Simulation summary

formula & case & theory & result \\
\hline
gaseous As(NH2)(NHtBu)2 & name: aminobis(tert-butylamino)arsine & ωB97M-V without VV10//ωB97X-D3(BJ) & dipole moment μ 0.92 D \\
gaseous Co(C15H23Si2)(cod) (C15H23Si2 has SMILES C[Si](C)(C)c1cc([Si](C)(C)C)[c-]2ccccc12) & from the crystal with space group P21/c, 4 formula units per primitive cell & rev-vdW-DF2 & μ 0.36 D; mean Co-C bond length 2.064 Å \\